Computed values

We ran HSE on a Pd substitutional on Zr in m-zirconia (net magnetization 1 μB (q = +1), 0 μB (q = 0)) (remark: the same atoms are lower as another defect; the host also self-traps holes; such energies were too low in their lab check) and found that its vertical valence-band-to-defect transition energy, initial charge +1 is 1.69 eV.
We ran HISS on a Pt substitutional on Ti in rutile titanium dioxide (net magnetization 2 μB (q = +2), 1 μB (q = +1)) (remark: the spin is unsure; depends on the cell's size; the host also self-traps holes; such values missed their lab check) and found that its vertical valence-band-to-defect transition energy, initial charge +2 is 2.09 eV.